Calculated properties

Calculations on TaLaN3 (space group Cm, #8) with r2SCAN meta-GGA yield a single-crystal elastic constant C44 of 114 GPa, a single-crystal elastic constant C55 of 48.3 GPa, a single-crystal elastic constant C66 of 126 GPa, a single-crystal elastic constant C15 of 34.9 GPa, a single-crystal elastic constant C25 of -4.2 GPa and a single-crystal elastic constant C35 of -0.3 GPa.
Calculations on In2Sb3 (space group R-3m, #166) with r2SCAN+rVV10 yield an electronic density of states at the Fermi level N(E_F) of 0.38 per eV per atom.
With r2SCAN meta-GGA, we obtain for Al12V (space group Im-3, #204) a volume magnetization μ_0M of 0.087 T and a spin polarization of the density of states at the Fermi level of -42 %.
Calculations on RuVTa (space group I4mm, #107) with r2SCAN meta-GGA yield an ε_1 at 633 nm of 11 and a dielectric loss factor ε″ at 633 nm wavelength of 31.
Calculations on Rb2H7P3O9 (space group P-1, #2) with r2SCAN meta-GGA yield a shear modulus μ of 6.4 GPa, a Young modulus of 16.8 GPa, a Poisson ratio (ν) of 0.32, a calculated density of 2.40 g/cm³, a B of 13.6 GPa and a universal anisotropic index of 2.5.
Calculations on Ac2PtO4 (space group Cmce) with r2SCAN meta-GGA yield a mean atomic volume of 17 A^3/atom.
Calculations on Ba4Nb4O11 (space group P4/mmm) with r2SCAN meta-GGA yield a Drude plasma energy ħΩ_p of 3.69 eV, a Fermi velocity v_F (rms) of 5.90 ×10⁵ m/s, a resistivity–mean free path product (ρλ) of 21.9 ×10⁻¹⁶ Ω m², an ω_p,min of 1.87 eV, a max. plasma freq. of 4.32 eV and a best-axis ρλ of 16.2 ×10⁻¹⁶ Ω m².
Calculations on Zn3Fe3As4O16 (space group P21/c, #14) with r2SCAN+U yield a Pugh's ductility index (B/G) of 2.17, a longitudinal sound velocity of 4.74 km s⁻¹, a shear wave velocity of 2.54 km s⁻¹, a Debye velocity of 2.83 km s⁻¹, a θ_Debye of 363 K and a minimum lattice thermal conductivity of 1.0 W/m-K.
Calculations on La4Ge3S12 (space group R3c, #161) with r2SCAN shifted to the HSE06 gap yield a long-wavelength limit of the optical refractive index n_∞ of 2.49, an electronic dielectric constant of 6.22, an index of refraction n for 589 nm light of 2.64, a Δn (long-wavelength limit) of 0.008, a birefringence Δn at 589 nm of 0.008 and a ν_d of 13.
With r2SCAN meta-GGA, we obtain for Sr4Zn6F19 (space group I23) an average imaginary part of the interband relative permittivity (800–2500 nm) of 0.43.
With r2SCAN meta-GGA, we obtain for Pt4PdLa2Sb3 (space group P-4m2, #115) an unscreened Drude plasma energy of 3.47 eV, a smallest principal Drude plasma energy ħω_p of 1.88 eV, a lowest plasmon energy ħω_pl of 13.28 eV, a solar absorptance of an opaque sample of 49 %, a visible light transmission (VLT) through a 10 nm film of 28 % and a spectral width of the hyperbolic regime of 0.00 eV.
With r2SCAN meta-GGA, we obtain for DyP (space group Fm-3m) an average Bader charge of Dy of 1.77 e and an average Bader charge of P of -1.77 e.
With r2SCAN+rVV10, we obtain for PaY2Cs2S6 (space group C2/m, #12) a total magnetic moment per atom of 0.1 μB/atom.
With r2SCAN+rVV10, we obtain for Bi4AuPd3Sr2 (space group P-4m2, #115) a spectral width of the hyperbolic regime of 0.00 eV and an average imaginary part of the interband relative permittivity (800–2500 nm) of 36.
With HSE06 hybrid DFT, we obtain for CaTi3B4O12 (space group C2, #5) a largest magnitude of the magnetisation integrated over one Ti-centred atomic sphere of 0.70 μ_B.
With r2SCAN meta-GGA, we obtain for FeMn2Ti3 (space group P4/mmm, #123) a CIE L* of 74, a CIELAB red-green coordinate a* of 1, a CIELAB b* of -1 and a C* value in CIELAB color space of 2.
Calculations on BiAgSBr2 (space group Cmcm, #63) with r2SCAN+rVV10 yield an average Bader charge of Ag of 0.50 e, an average Bader charge of Bi of 1.41 e, an average Bader charge of S of -0.78 e and an average Bader charge of Br of -0.57 e.
With r2SCAN meta-GGA, we obtain for AgLa2Si3 (space group Imm2, #44) a ρλ figure of merit along the worst transport axis of 36.9 ×10⁻¹⁶ Ω m².
Calculations on AlGa2Au4Sr (space group R-3m, #166) with r2SCAN meta-GGA yield a spectral width of the hyperbolic regime of 0.00 eV and an average imaginary part of the interband relative permittivity (800–2500 nm) of 46.
Calculations on MgYB (space group Cmcm, #63) with r2SCAN meta-GGA yield a minimum B–B interatomic distance of 1.72 Å, a shortest Y–B distance of 2.62 Å and a minimum Mg–Mg interatomic distance of 3.06 Å.
Calculations on InCaRb2Br5 (space group Cmc21, #36) with r2SCAN+rVV10 yield a mean atomic volume of 37 A^3/atom.
With r2SCAN meta-GGA, we obtain for CuLiF4 (space group P21/c, #14) a theoretical band-gap energy of 1.1 eV.
With r2SCAN+U shifted to the HSE06 gap, we obtain for SnSc2CoO6 (space group R3, #146) a refractive index at 589 nm (E ⊥ c) of 2.08 and an index of refraction along c at a wavelength of 589 nm of 2.03.
With r2SCAN meta-GGA, we obtain for Pa3CeO8 (space group R-3m, #166) a modulus of the Ce atomic spin moment with SO coupling of 0.87 μ_B and a net spin moment with SOC of 2.54 μB per formula unit.
Calculations on C15H11F3N2O2Pd (space group Cc, #9) with r2SCAN+rVV10 shifted to the HSE06 gap yield an E_onset (direct absorption, α = 1/μm) of 3.66 eV, a theoretical optical absorption onset relative to E_g of 0.39 eV, an E_onset (direct absorption, α = 10/μm) of 3.75 eV, an absorption coefficient at 589 nm from direct transitions of 0.00 per μm and an ideal solar cell efficiency η (thickness L = 0.5 μm, direct absorption) of 0.6 %.
With r2SCAN meta-GGA, we obtain for Sn4IrRhLa2 (space group Amm2, #38) a 5d orbital population per La atom (occupied states) of 2.1, a normalized first moment of the occupied La 5d projected density of states about E_F of -2.20 eV, a 4f orbital population per La atom (occupied states) of 0.2, a normalized first moment of the occupied La 4f projected density of states about E_F of -1.54 eV, a 4d orbital population per Rh atom (occupied states) of 8.5 and a normalized first moment of the occupied Rh 4d projected density of states about E_F of -2.44 eV.
Calculations on KRbS (space group Pnma, #62) with r2SCAN + spin-orbit coupling yield an energy separation of the spin-split valence bands of 0.00 meV, a valence-band spin-splitting constant of 0.00 eV Å, a conduction band spin-splitting energy of 0.00 meV and a k-linear conduction-band spin-splitting coefficient of 0.00 eV Å.
With r2SCAN meta-GGA, we obtain for Ti3CAs (space group Cmcm) a Ti 3d projected DOS at the Fermi level (states/eV per Ti atom) of 0.70, a C 2p projected DOS at the Fermi level (states/eV per C atom) of 0.053, an As 4s projected DOS at the Fermi level (states/eV per As atom) of 0.007 and an As 4p projected DOS at the Fermi level (states/eV per As atom) of 0.050.
Calculations on Ca5Sr (space group P4/mmm, #123) with r2SCAN meta-GGA yield an average Bader charge of Sr of 0.79 e and an average Bader charge of Ca of -0.14 e.
Calculations on CdHg4Te5 (space group P3m1, #156) with r2SCAN+rVV10 yield a 5d orbital population per Hg atom (occupied states) of 10, a normalized first moment of the occupied Hg 5d projected density of states about E_F of -7.05 eV, a 4d orbital population per Cd atom (occupied states) of 10, a normalized first moment of the occupied Cd 4d projected density of states about E_F of -8.72 eV, a 5s orbital population per Te atom (occupied states) of 1.9 and a normalized first moment of the occupied Te 5s projected density of states about E_F of -11.31 eV.
With r2SCAN meta-GGA, we obtain for GaCu4Pd (space group P-3m1, #164) an absorptive part of the interband relative permittivity at 0.5 eV of 69, an absorptive part of the interband relative permittivity at 0.75 eV of 32, an absorptive part of the interband relative permittivity at 1 eV of 21, an absorptive part of the interband relative permittivity at 1.25 eV of 13, an absorptive part of the interband relative permittivity at 1.5 eV of 7.1 and an absorptive part of the interband relative permittivity at 2 eV of 7.6.
With r2SCAN meta-GGA, we obtain for MoO3 (space group Pc, #7) a single-crystal elastic constant C11 of 58.4 GPa, a single-crystal elastic constant C12 of -6.5 GPa, a single-crystal elastic constant C13 of 17.3 GPa, a single-crystal elastic constant C22 of 113 GPa, a single-crystal elastic constant C23 of 38.2 GPa and a single-crystal elastic constant C33 of 52.8 GPa.